With LAK on r2SCAN geometries, we obtain for an O atom (bonded to 2 Ga and 1 Zn; 3.84 Å from the defect) at interstitial H (charge +1; as a hydroxyl; nearest metals Ga at 2.4 Å, Ga at 2.4 Å, Ga at 2.8 Å, Zn at 2.9 Å and Ga at 3.0 Å) in amorphous Ga-Zn mixed oxide with a molar Ga-to-Zn ratio of 5:1 (remark: such values missed their lab check; a learned potential made the glass) a nuclear quadrupole coupling constant C_Q of ¹⁷O of 4.84 MHz. Calculations on gaseous Pt(MeCp)Me2(NH2) (name: amidodimethyl(methylcyclopentadienyl)platinum) with G0W0@ωB97X-D3(BJ)//ωB97X-D3(BJ) (remark: not checked against measurements) yield an EB of occupied level 7 (numbered from the HOMO, degenerate levels grouped) of 12.1 eV, an EB of occupied level 8 (numbered from the HOMO, degenerate levels grouped) of 12.5 eV, an EB of occupied level 9 (numbered from the HOMO, degenerate levels grouped) of 12.9 eV, an EB of occupied level 10 (numbered from the HOMO, degenerate levels grouped) of 13.1 eV, an EB of occupied level 11 (numbered from the HOMO, degenerate levels grouped) of 13.7 eV and an EB of occupied level 12 (numbered from the HOMO, degenerate levels grouped) of 14.0 eV. With RPBE on r2SCAN geometries, we obtain for scandium diffusing by the vacancy mechanism in Au-Al compound AuAl₂ (Fm3̄m) (Al-site substitutional–vacancy pair, vacancy also on the Al site) (remark: not checked against measurements; activation energies built on it missed their lab check) a migration barrier in all three dimensions of 0.88 eV and a highest saddle-point energy for solute jumps, relative to the most stable solute–vacancy pair of 0.40 eV. Calculations on the barium–tantalum complex (Ba(Hf)–Ta(Hf)) in m-HfO₂ (total magnetic moment 1 μB for q = 0 and 0 μB for q = -1, metastable configuration at q = -1) with r2SCAN (remark: one charge is never the lowest (negative U); such values missed their lab check) yield an effective vibrational quantum ħΩ at charge 0 along the generalized coordinate Q between charge states 0 and -1 of 18 meV, a reorganization energy in charge state -1, from the optimized geometry of charge state 0 of 1.44 eV, a Huang–Rhys factor S for relaxation in charge state -1 from the geometry of charge state 0 of 58, an effective vibrational quantum ħΩ at charge -1 along the generalized coordinate Q between charge states 0 and -1 of 21 meV and a full width at half maximum of the emission band at 0 K for electron capture at charge 0 of 0.52 eV. With r2SCAN, we obtain for an O atom (bonded to 3 Ga at 1.84 to 1.99 Å) (the lower in coupling of 2 such) in Ga₂O₃ in the amorphous phase (quenched structure 8, no defects) (remark: such values missed their lab check; a learned potential made the glass) a nuclear quadrupole coupling constant C_Q of ¹⁷O of 4.98 MHz and an electric field gradient asymmetry parameter of 0.52. With r2SCAN, we obtain for Al on Ge's site next to a vacancy of O in alpha-quartz GeO2 (P3121) (charge +1) (remark: such values missed their lab check) an initial-state O 1s core-level binding energy shift relative to the pristine crystal for an atom 3.2 Å from the defect center (higher value of 2 inequivalent site types at that distance) of 0.90 eV, an O 1s binding energy shift relative to defect-free bulk in the initial-state approximation (single atom 3.5 Å from the defect centre) of 0.35 eV, a Ge 2p binding energy shift relative to defect-free bulk in the initial-state approximation (single atom 3.6 Å from the defect centre) of 0.03 eV, a Ge 2p binding energy shift relative to defect-free bulk in the initial-state approximation (single atom 3.9 Å from the defect centre) of 1.18 eV, a Ge 2p binding energy shift relative to defect-free bulk in the initial-state approximation (single atom 4.2 Å from the defect centre) of 0.03 eV and an O 1s binding energy shift relative to defect-free bulk in the initial-state approximation (single atom 4.3 Å from the defect centre) of 2.01 eV. With rev-vdW-DF2//r2SCAN+rVV10, we obtain for CO adsorbed on H-terminated diamond(111) (one H per surface C) (not dissociated, surface concentration 1.14E14 cm-2) (remark: not checked against measurements) an adsorption energy, defined as E(adsorbate/surface) − E(surface) − E(free adsorbate) of -0.08 eV. With binary-encounter-Bethe (BEB) theory on G0W0 levels//ωB97X-D3(BJ), we obtain for gaseous SeOF (name: fluorooxoselenium) (remark: not checked against measurements) an electron ionization (EI) cross-section peak energy of 91 eV. With r2SCAN, we obtain for a free-standing 3.01 nm thick (0001) film of Ti (P63/mmc) (13 atomic layers, 300 K, current along [1-100]) (remark: not checked against measurements; magnetic here, unlike the bulk, perhaps spuriously; functionals differ widely on its moments) a width-normalized ballistic conductance of 22.0 G₀/nm, a ballistic conductance per unit area of 0.566 ×10¹⁵ S/m², a per-area ballistic conductance ratio (G/A)/(G/A)_bulk of 0.952, a ratio of electrical conductivity to that of the bulk for a common constant relaxation time of 0.874 and a majority-spin ballistic conductance fraction G_maj/(G_maj + G_min) of 54 %. With optB88-vdW//rev-vdW-DF2, we obtain for Si3H8 adsorbed on Si-terminated NbSi2(10-12) precovered with 9.1 Cl per nm² (1.53 nm² cell) (remark: the same calculation in rev-vdW-DF2 missed its lab check on clean surfaces; the surface itself rearranges; an adsorbed state may be short-lived; it may split as it lands; the layer has a lower arrangement that the search missed; the search may have missed a lower arrangement of the layer; may include a further rebuilding of the surface) an energy of adsorption (negative = exothermic) of -0.68 eV. With transition-state theory on r2SCAN+rVV10, we obtain for the reaction Na-O + H2 → Na-H + H-O of one molecule with one Na-O bond in Na₂Si₂O₅ glass (at one typical 2.24 Å bond of the attacked NaO5 unit, leaving-group O attached to 1 Si and 3 Na, its other bonds at 86°, 116° and 120° to this one) (remark: not checked against measurements; a learned potential made the glass; other bonds change too; may be several orders of magnitude too high; the search is unsure in glasses with a metal; rough, as the saddle's unstable mode wasn't resolved; the attacked bond doesn't fully break; no tunnelling or back reaction) a common logarithm of the rate constant in s⁻¹ at T = 25 °C, given a molecule neighboring the bond of -0.9. Calculations on a vacancy of Al next to interstitial H in theta-Al2O3 (C2/m) (charge -1, spin 1/2, on the Al site with 4 O at a mean 1.77 Å, about Cs symmetry, nucleus: O with 4 Al at 1.80 to 2.02 Å, 2.61 Å from the atom with the most spin, mean of 2 alike) with HSE06 yield an isotropic hyperfine interaction with the oxygen-17 nucleus of -7.22 MHz, an anisotropic part b of the ¹⁷O hyperfine interaction (A∥ = a_iso + 2b) of -5.72 MHz, an eQV_zz/h at the ¹⁷O nucleus of -0.98 MHz, an asymmetry parameter η of 0.63, a spin density integrated over the atom's Voronoi cell of 0.030 electrons and a s-orbital spin population in the atom's PAW sphere of 0.001 electrons. With r2SCAN, we obtain for an In atom (bonded to 5 O; to 6 O without the defect; 2.86 Å from the defect) at interstitial H (charge -1; as a hydroxyl; nearest metals Zn at 2.4 Å, Ga at 2.4 Å, Ga at 2.5 Å, Ga at 2.7 Å and In at 2.9 Å) in a-InGaZnO (In:Ga:Zn = 3:2:1) (remark: not checked against measurements; a learned potential made the glass; metals trap two of the electrons, and in HSE06 such forms are almost never as stable as charge +1; includes a lasting rearrangement of the glass; without the cell's charged background, about 0.2 eV higher per unit of positive charge; with the core hole its sign may differ) an In 1s binding energy shift without final-state effects, relative to the In average in the defect-free film of -0.12 eV and an initial-state In 1s core-level binding energy shift relative to the same atom in the defect-free structure of 0.11 eV. Calculations on one H2O molecule in Si₂N₂O glass (at one cell's bottleneck, in a ring of 6 Si, 4 N and 2 O atoms, centred 1.89 Å from the nearest atom of the undisturbed glass, closest contact H to O 1.29 Å) with r2SCAN+rVV10 (remark: not checked against measurements; a learned potential made the glass; for the intact gas, which may also react with the glass) yield an Ea for permeation (highest transition state on the easiest route through the glass vs. the free gas) of 2.77 eV, a diffusion activation energy ED (maximum along the most favourable pathway through the glass, measured from the most stable site) of 3.53 eV and a zero-point energy correction to the permeation barrier of 0.11 eV. With r2SCAN, we obtain for an O atom (of a hydroxyl; neighbours In at 2.25 Å (which has 6 O), In at 2.26 Å (5 O), In at 2.39 Å (6 O); H at 0.988 Å; 0.99 Å from the defect) at interstitial H (charge -1; as a hydroxyl; nearest metals In at 2.6 Å, In at 2.8 Å, In at 2.8 Å, In at 2.8 Å and In at 3.2 Å) in amorphous In-Zn mixed oxide with a molar In-to-Zn ratio of 2:1 (remark: not checked against measurements; a learned potential made the glass; it may ionize in a larger cell; metals trap two of the electrons, and in HSE06 such forms are almost never as stable as charge +1; includes a lasting rearrangement of the glass; without the cell's charged background, about 0.2 eV higher per unit of positive charge; with the core hole its sign may differ) an O 1s binding energy shift without final-state effects, relative to the O average in the defect-free film of 0.41 eV and an initial-state O 1s core-level binding energy shift relative to the same atom in the defect-free structure of 0.18 eV. Calculations on gaseous MoO2Br2 (name: dibromodioxomolybdenum) with binary-encounter-Bethe (BEB) theory on G0W0 levels//ωB97X-D3(BJ) (remark: not checked against measurements) yield a total ionization cross section at an incident electron energy of 12 eV of 0.180 Å², a total ionization cross section at an incident electron energy of 15 eV of 1.98 Å², a total ionization cross section at an incident electron energy of 20 eV of 5.58 Å², a total ionization cross section at an incident electron energy of 30 eV of 10.2 Å², a total ionization cross section at an incident electron energy of 50 eV of 14.0 Å² and a total ionization cross section at an incident electron energy of 70 eV of 14.8 Å².